Relaxed structures from a DFT study of Y on Hf's site near the interface of amorphous HfO2 on amorphous InGaZn4O7

They can include metastable forms and reference structures, such as a clean host or a free molecule. Learned potentials proposed many of the starting structures, and made any amorphous part.

A periodic cell (Ga11Hf39In11O157YZn44, charge +1), relaxed in r2SCAN:
263
Lattice="11 0 0 0 11 0 0 0 26.5684" pbc="T T T"
O 4.374 8.618 0.158
O 10.953 7.124 0.552
O 2.945 6.477 0.669
In 1.501 2.494 0.861
O 6.768 8.969 0.919
O 9.721 9.502 0.852
Zn 7.343 7.11 1.122
Zn 0.179 10.772 1.057
O 6.181 5.551 1.333
Zn 5.909 1.79 1.446
O 1.308 4.46 1.486
Zn 2.858 8.361 1.486
O 5.17 10.977 1.544
O 1.851 9.946 1.572
In 7.995 10.506 1.588
O 10.88 1.564 2.02
Zn 4.428 6.009 1.977
Zn 3.331 0.041 2.186
Zn 10.178 7.931 2.178
O 7.814 1.434 2.318
O 2.647 1.848 2.49
Zn 5.546 9.131 2.524
O 5.42 3.237 2.601
O 8.921 4.119 2.662
Zn 6.947 4.36 2.697
Ga 9.319 2.354 2.766
O 8.438 7.251 2.781
O 4.251 7.788 2.886
Zn 1.481 5.155 3.236
O 3.461 5.404 3.616
O 0.127 6.495 3.644
O 7.064 9.945 3.582
Zn 0.999 1.824 3.724
In 3.752 3.204 3.752
O 10.272 9.16 3.903
O 4.015 10.555 4.027
In 9.069 5.697 4.112
Zn 5.811 0.232 4.379
Zn 8.222 8.669 4.445
O 9.975 1.865 4.507
O 1.735 3.506 4.453
O 7.123 4.86 4.625
Ga 3.636 7.028 4.607
O 2.206 8.331 4.576
Zn 10.155 10.928 4.703
Ga 0.417 7.941 4.76
O 5.047 2.041 5.037
O 1.282 0.276 5.094
Ga 2.751 10.009 5.171
Zn 6.387 3.342 5.46
O 8.299 7.181 5.665
O 5.071 7.354 5.711
Zn 1.067 4.662 5.93
O 10.074 4.939 5.854
Zn 9.579 3.05 6.096
Zn 6.553 6.122 6.087
O 8.919 10.383 6.098
O 2.397 6.069 6.27
O 6.032 10.829 6.384
Ga 1.196 1.322 6.648
O 0.108 7.916 6.569
O 7.788 2.4 6.734
Zn 5.394 8.969 6.713
Zn 4.692 1.282 6.77
Ga 7.712 0.484 6.932
O 0.468 2.964 6.933
O 5.375 4.476 6.871
O 3.314 9.459 6.881
In 9.495 6.543 7.31
Zn 10.212 9.542 7.346
O 2.871 1.103 7.396
Zn 3.735 5.27 7.462
Zn 2.015 7.636 7.538
O 0.135 0.258 7.725
O 7.663 5.488 7.95
O 6.381 8.312 8.314
In 6.618 3.614 8.397
O 5.254 1.992 8.511
Ga 2.689 10.427 8.457
Zn 0.658 3.847 8.725
O 10.694 5.529 8.729
O 9.416 8.368 8.737
O 7.736 0.247 8.75
O 3.526 6.858 8.841
O 1.498 9.043 8.847
O 2.624 4.113 8.869
Zn 3.338 2.329 9.205
Zn 4.661 8.33 9.392
Ga 0.274 0.887 9.459
Zn 5.806 0.513 9.603
In 6.763 6.419 9.569
O 4.249 10.229 9.558
O 2.082 0.741 9.828
O 10.709 2.557 9.839
In 7.72 9.318 9.776
O 5.382 4.855 10.013
In 10.94 8.902 10.276
Zn 8.32 1.339 10.436
O 7.403 3.086 10.399
In 3.331 5.447 10.427
O 10.142 10.856 10.426
Ga 10.279 5.859 10.462
O 6.097 7.965 10.812
O 8.432 6.078 10.88
O 4.066 2.101 11.055
O 0.523 7.071 11.068
O 6.949 10.98 11.115
Zn 5.604 3.315 11.34
O 8.938 8.842 11.485
In 3.402 10.98 11.487
Zn 8.432 4.22 11.651
O 10.432 4.503 11.726
Zn 10.808 2.574 11.801
O 1.66 9.736 11.84
O 2.299 4.557 12.066
O 3.739 6.851 12.07
Zn 2.098 7.886 12.053
O 9.107 1.586 12.348
Zn 9.327 10.597 12.25
Zn 2.747 2.605 12.474
Zn 8.252 7.369 12.507
Ga 5.186 7.943 12.48
O 4.747 9.717 12.526
O 1.034 1.668 12.988
Zn 0.638 5.441 13.018
Zn 6.361 10.813 12.968
O 5.198 3.987 13.141
O 6.495 7.044 13.432
Zn 1.031 10.731 13.431
O 3.826 0.914 13.454
O 8.205 4.1 13.582
Zn 3.513 5.036 13.592
O 1.371 7.206 13.723
O 6.619 1.609 13.867
Ga 8.347 2.269 13.944
O 9.463 6.729 13.879
O 10.2 9.988 13.897
Zn 6.483 5.087 13.994
Zn 10.705 8.112 14.316
O 7.175 9.598 14.303
O 2.999 3.191 14.41
O 10.986 4.46 14.612
Zn 4.044 10.331 14.64
Hf 4.843 2.288 14.694
O 4.476 8.348 14.749
O 2.044 9.924 14.929
Y 1.014 2.682 15.084
O 9.521 1.578 15.251
Hf 9.266 5.265 15.275
Hf 2.598 7.74 15.295
O 3.145 5.835 15.356
Hf 8.75 10.296 15.412
Hf 6.506 7.878 15.52
O 7.241 5.922 15.616
O 5.165 3.842 16.015
O 4.752 0.747 16.061
O 8.205 3.741 16.218
O 0.651 7.977 16.159
O 8.454 8.365 16.152
O 7.558 0.512 16.508
O 1.222 1.076 16.667
O 10.258 9.99 16.696
Hf 1.272 10.001 16.91
O 1.911 3.524 16.973
O 5.324 6.583 16.998
O 5.893 9.125 17.037
Hf 3.451 4.781 17.083
O 9.749 6.012 17.072
O 2.925 8.739 17.111
Hf 8.725 2.07 17.274
Hf 6.623 4.737 17.37
Hf 10.09 7.937 17.531
Hf 5.833 0.101 17.666
O 2.017 0.77 17.894
O 10.249 3.557 18.082
Hf 4.471 7.943 18.194
O 10.148 1.061 18.382
O 7.252 2.926 18.35
O 2.969 6.276 18.384
Hf 0.859 2.476 18.538
O 4.882 4.304 18.495
O 7.666 5.889 18.744
O 0.489 9.225 18.686
O 8.79 8.69 18.948
O 4.66 9.945 18.947
O 7.478 0.358 18.984
O 5.087 1.547 19.222
Hf 9.526 5.158 19.227
O 0.124 6.66 19.195
O 2.229 3.825 19.439
Hf 9.296 10.655 19.619
O 5.601 7.459 19.843
Hf 4.175 3.325 20.113
Hf 1.76 5.712 20.132
Hf 7.17 2.048 20.338
Hf 7.632 7.723 20.313
O 8.611 3.66 20.407
O 0.568 2.049 20.519
Hf 1.134 8.939 20.531
O 2.358 10.518 20.493
Hf 4.367 0.039 20.574
O 2.681 7.619 20.691
O 10.87 4.697 20.816
O 8.917 1.153 20.898
O 8.918 6.427 20.98
O 5.881 3.468 21.145
O 10.82 10.421 21.067
O 3.361 1.754 21.206
O 3.582 5.098 21.239
O 8.296 9.549 21.293
O 6.154 0.561 21.454
Hf 9.953 2.777 21.624
Hf 4.663 7.359 21.694
Hf 1.581 0.877 21.869
O 4.677 9.471 21.869
O 10.932 7.998 22.057
O 6.67 8.009 22.177
O 1.371 5.931 22.339
Hf 10.164 5.921 22.522
O 7.846 2.574 22.709
O 5.751 5.905 22.673
Hf 6.546 10.057 22.738
O 1.691 3.201 22.923
O 1.645 9.716 22.906
Hf 9.85 9.89 22.861
O 10.826 1.182 22.987
Hf 6.517 4.089 23.025
Hf 2.898 4.657 23.157
O 10.272 3.96 23.265
O 3.557 7.297 23.383
O 8.25 5.496 23.486
Hf 1.521 7.712 23.464
O 8.253 10.899 23.578
O 4.589 3.503 23.656
O 2.422 0.982 23.77
O 8.819 8.277 23.784
Hf 7.081 7.099 24.117
O 5.7 0.614 24.249
Hf 0.484 2.499 24.535
O 10.94 6.734 24.481
O 6.027 8.909 24.521
Hf 7.736 1.515 24.687
O 10.798 9.668 24.702
Hf 4.06 1.891 24.879
O 2.429 5.681 24.863
O 7.155 3.58 25.017
Zn 9.098 4.169 24.959
Hf 1.842 10.447 24.959
O 9.518 2.098 25.161
O 5.583 6.125 25.277
O 2.147 8.441 25.267
Hf 3.89 7.168 25.491
O 2.359 2.933 25.57
Hf 9.843 8.111 25.651
O 3.636 0.036 25.8
O 10.941 4.128 25.777
O 8.184 7.015 25.919
O 0.822 0.87 26.04
Hf 5.534 10.187 26.098
O 7.262 0.396 26.336
Zn 5.883 4.408 26.304
O 5.075 2.614 26.416
Hf 1.086 5.637 26.436

A periodic cell (Ga11Hf39In11O157YZn44, net moment 1 μB), relaxed in r2SCAN:
263
Lattice="11 0 0 0 11 0 0 0 26.5684" pbc="T T T"
O 4.377 8.608 0.169
O 10.948 7.102 0.556
O 2.939 6.47 0.682
In 1.46 2.489 0.843
O 6.775 8.955 0.909
O 9.717 9.482 0.857
Zn 7.34 7.092 1.112
Zn 0.17 10.756 1.051
O 6.175 5.534 1.327
Zn 5.91 1.773 1.415
O 1.284 4.452 1.481
Zn 2.848 8.349 1.479
O 5.163 10.963 1.53
O 1.845 9.937 1.57
In 7.994 10.497 1.578
O 10.859 1.549 2.025
Zn 4.428 6.007 1.972
Zn 3.325 0.043 2.166
Zn 10.172 7.919 2.171
O 7.804 1.421 2.323
O 2.627 1.846 2.472
Zn 5.539 9.125 2.498
O 5.417 3.214 2.583
O 8.911 4.109 2.668
Zn 6.935 4.347 2.692
Ga 9.305 2.344 2.772
O 8.432 7.243 2.778
O 4.249 7.784 2.89
Zn 1.48 5.157 3.219
O 3.459 5.399 3.612
O 0.125 6.494 3.647
O 7.053 9.939 3.573
Zn 0.993 1.824 3.711
In 3.744 3.195 3.728
O 10.263 9.161 3.9
O 4.003 10.573 4.019
In 9.061 5.695 4.11
Zn 5.804 0.234 4.364
O 1.73 3.505 4.445
Zn 8.214 8.666 4.43
O 9.968 1.868 4.514
O 7.11 4.869 4.617
Ga 3.629 7.027 4.606
O 2.2 8.338 4.571
Zn 10.149 10.928 4.704
Ga 0.412 7.946 4.755
O 5.041 2.049 5.028
O 1.273 0.281 5.088
Ga 2.744 10.018 5.162
Zn 6.376 3.352 5.457
O 8.293 7.187 5.66
O 5.061 7.362 5.715
Zn 1.065 4.675 5.913
O 10.068 4.951 5.854
Zn 9.575 3.061 6.097
Zn 6.548 6.133 6.083
O 8.914 10.391 6.1
O 2.395 6.084 6.256
O 6.027 10.841 6.373
Ga 1.193 1.342 6.634
O 0.106 7.93 6.565
O 7.781 2.415 6.727
Zn 5.386 8.982 6.711
Zn 4.689 1.292 6.762
Ga 7.706 0.499 6.924
O 0.469 2.985 6.926
O 5.367 4.492 6.863
O 3.306 9.473 6.875
In 9.489 6.564 7.31
O 2.866 1.119 7.382
Zn 10.217 9.562 7.352
Zn 3.732 5.295 7.462
Zn 2.013 7.662 7.532
O 0.12 0.292 7.712
O 7.654 5.511 7.945
O 6.374 8.337 8.311
In 6.604 3.64 8.396
O 5.246 2.01 8.501
Ga 2.683 10.451 8.451
O 7.725 0.274 8.742
Zn 0.657 3.876 8.714
O 10.689 5.554 8.729
O 9.413 8.387 8.733
O 3.512 6.89 8.831
O 1.478 9.078 8.832
O 2.621 4.14 8.862
Zn 3.335 2.356 9.202
Ga 0.267 0.919 9.448
Zn 4.658 8.354 9.4
Zn 5.789 0.535 9.606
In 6.765 6.443 9.571
O 4.236 10.253 9.553
O 2.075 0.772 9.816
O 10.709 2.591 9.828
In 7.717 9.344 9.772
O 5.366 4.887 9.99
In 10.94 8.929 10.286
Zn 8.301 1.38 10.418
O 7.396 3.134 10.392
In 3.315 5.484 10.425
O 10.131 10.879 10.398
Ga 10.282 5.889 10.466
O 6.096 7.986 10.809
O 8.434 6.113 10.881
O 4.069 2.129 11.048
O 6.944 0.007 11.103
O 0.534 7.099 11.06
Zn 5.6 3.362 11.341
In 3.379 0.013 11.496
O 8.933 8.867 11.478
Zn 8.426 4.265 11.666
O 10.43 4.54 11.735
Zn 10.818 2.615 11.792
O 1.641 9.774 11.847
O 2.288 4.603 12.064
O 3.734 6.886 12.054
Zn 2.1 7.93 12.075
Zn 9.326 10.64 12.221
O 9.102 1.637 12.302
Zn 2.758 2.658 12.464
Zn 8.25 7.403 12.526
Ga 5.18 7.969 12.483
O 4.732 9.736 12.49
O 1.051 1.705 12.959
Zn 0.62 5.497 13.045
Zn 6.328 10.833 12.95
O 5.202 4.048 13.12
O 6.483 7.069 13.435
O 3.826 0.929 13.455
Zn 1.037 10.777 13.471
O 8.202 4.147 13.598
Zn 3.516 5.104 13.592
O 1.368 7.264 13.733
O 6.599 1.643 13.815
Ga 8.32 2.313 13.89
O 9.472 6.773 13.891
O 10.194 10.041 13.853
Zn 6.478 5.104 14.046
Zn 10.704 8.179 14.322
O 7.158 9.635 14.277
O 3.038 3.24 14.382
O 10.975 4.515 14.634
Hf 4.848 2.312 14.688
Zn 4.038 10.376 14.688
O 4.457 8.4 14.76
O 2.047 9.992 14.976
Y 1.052 2.724 15.067
O 9.428 1.588 15.195
Hf 9.292 5.337 15.333
O 3.141 5.907 15.35
Hf 2.553 7.824 15.354
Hf 8.733 10.383 15.363
Hf 6.486 7.912 15.511
O 7.262 5.969 15.639
O 5.22 3.885 15.97
O 4.763 0.792 16.07
O 8.442 8.418 16.119
O 0.628 8.018 16.158
O 8.255 3.815 16.262
O 7.555 0.535 16.535
O 0.996 1.193 16.566
O 10.242 10.06 16.609
O 1.994 3.536 16.955
O 5.323 6.588 17.001
O 5.879 9.142 17.013
Hf 1.268 10.233 16.985
Hf 3.496 4.814 17.051
O 9.807 6.077 17.152
O 2.886 8.794 17.179
Hf 8.768 2.102 17.254
Hf 6.641 4.731 17.392
Hf 10.037 8.068 17.453
Hf 5.853 0.112 17.685
O 10.314 3.547 18.077
Hf 4.459 7.954 18.194
O 7.255 2.874 18.331
O 2.126 0.568 18.375
O 10.1 1.058 18.4
Hf 0.948 2.344 18.439
O 2.99 6.26 18.384
O 4.895 4.262 18.48
O 0.294 9.373 18.663
O 7.684 5.843 18.77
O 8.725 8.666 18.931
O 7.466 0.289 19.026
O 4.726 9.904 18.961
O 5.098 1.511 19.23
Hf 9.573 5.134 19.218
O 2.259 3.753 19.433
O 0.281 6.841 19.385
Hf 9.323 10.615 19.609
O 5.606 7.424 19.837
Hf 4.173 3.24 20.085
Hf 1.833 5.647 20.144
Hf 7.186 1.991 20.343
Hf 7.634 7.677 20.311
O 8.653 3.617 20.365
Hf 1.024 8.725 20.412
O 0.602 1.964 20.491
O 2.36 10.316 20.508
Hf 4.341 10.968 20.566
O 2.707 7.58 20.701
O 10.916 4.672 20.774
O 8.94 1.099 20.912
O 8.957 6.393 20.963
O 5.886 3.424 21.124
O 10.85 10.318 21.07
O 3.333 1.657 21.199
O 3.617 5.068 21.226
O 8.314 9.499 21.304
O 6.14 0.511 21.449
Hf 10.02 2.72 21.557
Hf 4.663 7.332 21.68
Hf 1.564 0.718 21.814
O 4.677 9.427 21.886
O 10.926 7.963 22.088
O 6.676 7.968 22.174
O 1.392 5.912 22.342
Hf 10.198 5.872 22.5
O 7.825 2.52 22.686
O 5.748 5.87 22.681
Hf 6.548 10.022 22.732
O 10.836 1.141 22.947
Hf 9.845 9.851 22.853
O 1.736 3.254 22.956
Hf 6.529 4.049 22.998
O 1.662 9.697 22.97
O 10.29 3.907 23.213
Hf 2.961 4.677 23.165
O 3.565 7.253 23.388
O 8.271 5.464 23.468
Hf 1.536 7.699 23.461
O 4.616 3.463 23.646
O 8.25 10.86 23.58
O 2.351 0.986 23.773
O 8.814 8.246 23.794
Hf 7.087 7.057 24.109
O 5.702 0.567 24.244
Hf 0.532 2.46 24.479
O 10.956 6.7 24.49
O 6.021 8.864 24.524
Hf 7.746 1.494 24.661
O 10.783 9.645 24.714
Hf 4.045 1.864 24.857
Zn 9.127 4.12 24.917
O 2.462 5.652 24.89
O 7.171 3.559 25
Hf 1.829 10.42 24.973
O 9.536 2.068 25.112
O 5.583 6.101 25.284
O 2.143 8.406 25.282
Hf 3.899 7.155 25.498
O 2.38 2.893 25.586
Hf 9.843 8.077 25.643
O 10.971 4.088 25.749
O 3.638 0.006 25.774
O 8.184 6.978 25.919
O 0.811 0.851 26.05
Hf 5.54 10.17 26.075
O 7.259 0.391 26.333
Zn 5.889 4.382 26.284
O 5.084 2.587 26.386
Hf 1.082 5.622 26.416

A periodic cell (Ga11Hf39In11O157YZn44, charge -1), relaxed in r2SCAN:
263
Lattice="11 0 0 0 11 0 0 0 26.5684" pbc="T T T"
O 4.375 8.605 0.148
O 10.946 7.097 0.57
O 2.936 6.464 0.661
In 1.458 2.507 0.823
O 6.767 8.954 0.905
O 9.703 9.481 0.897
Zn 0.14 10.773 1.044
Zn 7.327 7.092 1.112
O 6.163 5.533 1.331
Zn 5.907 1.771 1.393
Zn 2.832 8.352 1.437
O 1.277 4.464 1.462
O 1.834 9.946 1.522
O 5.157 10.961 1.528
In 7.977 10.5 1.584
O 10.852 1.563 2.023
Zn 4.414 6.017 1.958
Zn 3.312 0.048 2.137
Zn 10.163 7.921 2.178
O 7.796 1.422 2.338
O 2.62 1.854 2.455
Zn 5.521 9.129 2.484
O 5.422 3.2 2.587
O 8.903 4.114 2.671
Zn 6.928 4.348 2.689
Ga 9.297 2.348 2.773
O 8.42 7.245 2.781
O 4.225 7.794 2.874
Zn 1.472 5.166 3.199
O 3.452 5.406 3.603
O 7.032 9.938 3.573
Zn 0.988 1.833 3.698
In 3.738 3.2 3.714
O 0.119 6.498 3.651
O 10.254 9.166 3.909
O 3.982 10.59 4.003
In 9.049 5.702 4.11
Zn 5.786 0.242 4.353
O 1.722 3.515 4.431
Zn 8.203 8.677 4.431
O 9.963 1.876 4.515
O 7.098 4.878 4.614
Ga 3.618 7.037 4.595
O 2.19 8.35 4.566
Zn 10.143 10.937 4.704
Ga 0.405 7.952 4.758
O 5.026 2.058 5.025
O 1.263 0.291 5.079
Ga 2.735 10.029 5.155
Zn 6.364 3.359 5.45
O 8.282 7.197 5.659
O 5.052 7.375 5.702
Zn 1.057 4.689 5.899
O 10.057 4.961 5.851
Zn 9.568 3.071 6.095
Zn 6.536 6.143 6.082
O 8.901 10.396 6.093
O 2.387 6.098 6.246
O 6.014 10.848 6.363
Ga 1.183 1.355 6.623
O 0.099 7.941 6.567
O 7.771 2.425 6.715
Zn 5.369 8.987 6.721
Zn 4.681 1.3 6.758
Ga 7.694 0.507 6.915
O 0.468 3.002 6.914
O 5.354 4.503 6.853
O 3.298 9.484 6.868
In 9.476 6.581 7.31
O 2.856 1.127 7.366
Zn 10.21 9.578 7.354
Zn 3.723 5.313 7.456
Zn 2.008 7.681 7.532
O 0.098 0.319 7.699
O 7.637 5.532 7.938
O 6.357 8.352 8.319
In 6.59 3.66 8.391
Ga 2.68 10.469 8.448
O 5.236 2.023 8.494
O 7.716 0.285 8.729
Zn 0.658 3.894 8.704
O 10.684 5.567 8.713
O 9.401 8.403 8.729
O 3.505 6.915 8.822
O 1.461 9.108 8.819
O 2.621 4.158 8.851
Zn 3.331 2.374 9.201
Ga 0.263 0.941 9.438
Zn 4.654 8.371 9.44
O 4.226 10.271 9.549
Zn 5.78 0.552 9.608
In 6.755 6.466 9.575
O 2.072 0.798 9.802
O 10.707 2.614 9.814
In 7.707 9.36 9.781
O 5.36 4.902 9.97
In 10.931 8.953 10.287
Zn 8.298 1.392 10.402
O 7.394 3.151 10.373
In 3.314 5.507 10.418
O 10.126 10.901 10.384
Ga 10.287 5.91 10.451
O 6.1 8.004 10.83
O 8.438 6.136 10.86
O 4.071 2.146 11.044
O 0.548 7.119 11.022
O 6.945 0.021 11.089
Zn 5.605 3.38 11.338
In 3.371 0.042 11.504
O 8.942 8.893 11.475
Zn 8.426 4.292 11.65
O 10.432 4.564 11.718
Zn 10.811 2.64 11.784
O 1.638 9.808 11.846
O 2.285 4.634 12.046
O 3.745 6.921 12.023
Zn 2.114 7.965 12.044
Zn 9.357 10.664 12.232
O 9.095 1.654 12.267
Zn 2.75 2.692 12.447
Zn 8.251 7.426 12.517
Ga 5.17 8 12.541
O 4.752 9.776 12.461
O 1.05 1.729 12.937
Zn 6.359 10.826 12.947
Zn 0.607 5.54 13.037
O 5.2 4.088 13.094
O 6.504 7.081 13.436
O 3.779 0.937 13.467
Zn 1.056 10.809 13.506
O 8.192 4.154 13.569
Zn 3.516 5.141 13.58
O 6.557 1.661 13.746
O 1.391 7.295 13.687
Ga 8.28 2.319 13.845
O 10.221 10.043 13.847
O 9.488 6.776 13.851
Zn 6.481 5.114 14.042
O 3.059 3.276 14.346
Zn 10.716 8.18 14.313
O 7.198 9.647 14.279
O 10.973 4.543 14.617
Hf 4.839 2.32 14.671
O 4.482 8.408 14.696
Zn 4.058 10.382 14.692
Y 1.069 2.768 15.049
O 2.062 10.037 15.015
O 9.341 1.552 15.132
Hf 9.303 5.371 15.336
O 3.153 5.937 15.34
Hf 2.538 7.857 15.354
Hf 8.78 10.364 15.394
Hf 6.523 7.915 15.518
O 7.272 5.965 15.633
O 5.244 3.894 15.942
O 4.799 0.801 16.051
O 0.626 7.856 16.101
O 8.472 8.39 16.13
O 8.287 3.821 16.229
O 0.718 1.279 16.473
O 7.619 0.481 16.61
O 10.313 10 16.604
O 2.078 3.504 16.926
Hf 3.533 4.834 17.032
O 5.335 6.59 16.988
O 5.883 9.143 17.002
Hf 1.339 10.421 17.047
Hf 8.868 2.112 17.203
O 9.797 6.061 17.166
O 2.904 8.805 17.156
Hf 6.672 4.701 17.379
Hf 10.144 8.055 17.471
Hf 5.877 0.111 17.693
O 10.32 3.526 18.069
Hf 4.465 7.959 18.176
O 7.303 2.815 18.284
O 2.176 0.635 18.386
O 10.081 1.011 18.434
Hf 1.036 2.276 18.391
O 3.008 6.261 18.382
O 4.924 4.25 18.461
O 0.414 9.358 18.643
O 7.682 5.813 18.765
O 8.789 8.639 18.951
O 4.716 9.903 18.951
O 7.412 0.207 19.102
O 5.116 1.513 19.229
Hf 9.592 5.111 19.185
O 0.275 6.814 19.333
O 2.273 3.758 19.411
Hf 9.294 10.603 19.63
O 5.612 7.42 19.828
Hf 4.175 3.229 20.063
Hf 1.831 5.639 20.123
Hf 7.181 1.977 20.323
Hf 7.647 7.657 20.293
O 8.649 3.601 20.36
Hf 1.049 8.745 20.422
O 0.6 1.959 20.489
Hf 4.332 10.963 20.561
O 2.703 7.55 20.715
O 2.392 10.257 20.677
O 10.917 4.672 20.766
O 8.92 1.093 20.93
O 8.952 6.37 20.957
O 5.89 3.422 21.11
O 10.841 10.306 21.067
O 3.338 1.664 21.192
O 3.609 5.04 21.232
O 8.31 9.486 21.33
O 6.12 0.519 21.472
Hf 10.024 2.71 21.532
Hf 4.67 7.318 21.672
Hf 1.563 0.741 21.816
O 4.718 9.404 21.863
O 10.932 7.926 22.081
O 6.696 7.929 22.167
O 1.392 5.879 22.346
Hf 10.193 5.858 22.48
O 7.809 2.508 22.709
O 5.728 5.858 22.702
Hf 6.585 9.997 22.694
O 1.713 3.191 22.919
Hf 9.889 9.841 22.883
O 10.824 1.121 22.958
Hf 6.511 4.032 22.991
O 1.521 9.68 23.048
Hf 2.931 4.619 23.146
O 10.285 3.891 23.203
O 3.579 7.316 23.392
O 8.268 5.451 23.466
Hf 1.541 7.664 23.464
O 4.603 3.436 23.634
O 8.264 10.843 23.59
O 2.36 0.945 23.782
O 8.837 8.222 23.797
Hf 7.093 7.047 24.104
O 5.697 0.573 24.268
Hf 0.503 2.451 24.474
O 10.963 6.694 24.508
O 6.048 8.868 24.512
Hf 7.74 1.485 24.644
O 10.718 9.693 24.808
Hf 4.035 1.841 24.853
Zn 9.109 4.117 24.904
O 2.463 5.659 24.852
O 7.149 3.552 25.005
Hf 1.798 10.403 25.006
O 9.521 2.074 25.127
O 5.587 6.103 25.293
O 2.11 8.386 25.302
O 2.363 2.909 25.548
Hf 3.904 7.153 25.477
O 10.96 4.096 25.739
Hf 9.837 8.07 25.656
O 3.629 10.997 25.789
O 8.177 6.973 25.928
O 0.802 0.874 26.061
Hf 5.542 10.171 26.056
O 7.246 0.406 26.348
Zn 5.873 4.377 26.281
O 5.038 2.599 26.398
Hf 1.076 5.634 26.384
